DFT results

Within PBEsol, barium incorporated on the rubidium sublattice (10-fold site) in rhombohedral Rb4SSe (R-3m) (1 in 16) is found to have a computed largest E_g near the Fermi energy of 1.599 eV and a computed occupied-unoccupied gap of 0.000 eV.

Fe substituting for Zn (site 1 of 3) in Hg2Zn3Se3Te2 (Cm) (1 in 9) was studied in GAM (remark: doubtful: it includes the strain energy of another functional's geometry), where its substitutional energy equals 1.4 eV.

A (1 0 0)-oriented surface of orthorhombic CdO3V (Pnma) (21.4 Å film) was studied in PBEsol, where its electron work function equals 3.5 eV.

Within SCAN+rVV10, trigonal Ag3InMg2 (P-3m1) is found to have a mean density of states in a window of roughly ±0.2 eV centred on E_F of 0.225 states/eV per atom.

Within PBEsol, Ta3Ru3GeSi2 (P-62m) is found to have a bulk modulus of 255 GPa.

Within r2SCAN, titanium incorporated on the cadmium sublattice in wurtzite CdSe (25% Ti) is found to have a lattice constant a of 4.327 Å, a c-axis length of 7.019 Å, a mean distance between the dopant and its 4 nearest neighbours of 2.606 Å and a relative variation of the volume per atom of -1.407 %.

Within TASK, Mo4ReS8Se2 (Cm) is found to have a mean density of states in a window of roughly ±0.4 eV centred on E_F of 0.447 states/eV per atom.

A (0001)-oriented surface of rhombohedral Ta2W5 (R-3m) (6.4 Å film) was studied in rMS-RPBEl, where its electron work function equals 4.1 eV.

Within SevenNet-0 (machine-learned potential), Au3Cu4 (Fmmm) is found to have a volume per atom of 15 A^3/atom.

Within PBEsol, a (11-20)-oriented surface of trigonal As2K3Na2Rb (P3m1) (5.3 Å film) is found to have a computed bandgap energy of 0.2 eV.

Zn3S2Te (Cc) was studied in r2SCAN, where its lattice constant a equals 6.890 Å, its b-axis lattice constant equals 11.94 Å and its c-axis length equals 6.881 Å.

Within PBEsol+D3, sulfur incorporated on the bromine sublattice in monoclinic Ba2Br2CN2 (C2/m) (1 in 8) is found to have a total magnetic moment per cell of 1 μ_B and a maximum atom-resolved spin moment of 0.745 μ_B.

Within r2SCAN, monoclinic Ge2NbSi2W (C2/m) is found to have a mean density of states in a window of roughly ±0.2 eV centred on E_F of 0.244 states/eV per atom.

Within HISS, a neutral indium-on-titanium antisite defect (next to 2 Hf, 4 In and 6 Ti) in monoclinic Hf2In3Ti4 (C2/m) (27-atom cell) is found to have a mean density of states in a window of roughly ±0.4 eV centred on E_F of 0.451 states/eV per atom.

A neutral vacant arsenic site in orthorhombic Al4AsP3 (Amm2) (32-atom cell) was studied in v2-sregTM, where its computed largest E_g near the Fermi energy equals 0.832 eV.

tetragonal As5BGa2In2 (I-4m2) was studied in r2SCAN+D3(BJ) (remark: doubtful: the gap is so narrow that the bands may be inverted), where its hole effective mass (harmonic mean over directions) equals 0.071 mₑ.